First-principles data

With harmonic transition-state theory on RPBE//rev-vdW-DF2, we obtain for CH3CH2OH* dissociation into CH3CHOH* + H* on the Mo(110) surface at an acac coverage of 2.3 nm⁻² (1.75 nm² cell, acac: acetylacetonate) (remark: the layer has a lower arrangement that the search missed; any barrier to entering the layer is left out) a decadic logarithm of the reactive sticking coefficient at 300 °C in the absence of blocking by the layer of -16.9.
Calculations on the etch step (*Ge)(*GeH)2Ge• + HCl(g) → (*Ge)(*GeH)2GeCl + H(g) (the dangling bond taking Cl from HCl) on Ge(110) covered by 1 ML H (one per top Ge atom) (1.36 nm² cell) with rev-vdW-DF2//r2SCAN+rVV10 (remark: not checked against measurements) yield a reactant adsorption energy before reaction (negative means binding) of -0.22 eV and a ΔE_rxn (separated reactants → separated products) of 0.94 eV.
With LDA on PBEsol geometries, we obtain for randomly placed In atoms on Si sites in CoSi2 [Fm-3m] (12.1 per 100 lattice sites, or 18% of the Si sites) a density of states at the Fermi level of 0.41 states/(eV atom).
Calculations on the removal of one surface atom as CH4(g) on (000-1) face of 4H-SiC with one H on each top C atom, after adsorbing 8.1 H atoms per nm² (0.98 nm² cell) with rev-vdW-DF2//r2SCAN+rVV10 (remark: not checked against measurements; a rebuilt layer, which a real surface needn't reach; an upper bound; on the hexagonally stacked one of this polytype's two terraces) yield a minimum removal energy over the sites sampled, any ligands coming from the surface of 0.93 eV.
Calculations on EtOH adsorbed on bare NiO(100) (coverage 0.73 per nm², intact) with r2SCAN+rVV10 (remark: no Hubbard U) yield a Q_Bader(adsorbate), net of 0.03 e, a vacuum-level change caused by the adsorbate of -0.34 eV and a magnitude of the net Hirshfeld spin moment on the adsorbate of 0.03 μ_B.
With LAK on r2SCAN geometries, we obtain for an O atom (bonded to 1 In and 2 Ga; 2.52 Å from the defect) at an O vacancy holding two H (charge +2; as one H on metal and a hydroxyl; the missing O was bonded to 2 In and 1 Ga; nearest metals Ga at 1.8 Å, In at 2.1 Å, In at 2.5 Å, Ga at 2.9 Å and Zn at 3.1 Å) in amorphous indium gallium zinc oxide with an atomic ratio of In:Ga:Zn = 2:3:1 (remark: such values missed their lab check; a learned potential made the glass) a ¹⁷O QCC (C_Q) of 5.75 MHz.
With DD-r2SCAN, we obtain for Ti_B in boron nitride [F-43m] (net spin 0 μB at charge +1 and 1 μB at charge 0) (remark: such values missed their lab check) a relaxation energy in charge state +1, from the equilibrium geometry of charge state 0 of 0.54 eV, a Huang–Rhys factor for lattice relaxation after the charge-state change 0 → +1, evaluated in charge state +1 of 4.5, an effective harmonic phonon energy of the q = +1 potential energy curve in the +1/0 configuration coordinate diagram of 111 meV, a relaxation energy in charge state 0, from the equilibrium geometry of charge state +1 of 0.56 eV, a Huang–Rhys factor for lattice relaxation after the charge-state change +1 → 0, evaluated in charge state 0 of 4.6 and an effective harmonic phonon energy of the q = 0 potential energy curve in the +1/0 configuration coordinate diagram of 113 meV.
Calculations on the reaction TiCl4 → TiCl3* + Cl* (dissociative adsorption) on bare Cu2O(111) (1.24 nm² cell) with HSE06-D3(BJ)//r2SCAN+rVV10 (remark: not checked against measurements) yield a reaction energy from the separated reactants to the product, at the best site found of -3.40 eV.